Simulation summary

compound  symmetry  method  calculated band gap [eV]
Li₄₇MoNO₂₃  Pm  DFT (r2SCAN)  1.86
HgPtTl  P6̄2m  DFT-LDA  0.00
Nb₃S₂₁V₈  P3̄  hybrid DFT (HSE06)  0.38
O₄SiV₂  Fd3̄m  DFT (r2SCAN)  1.54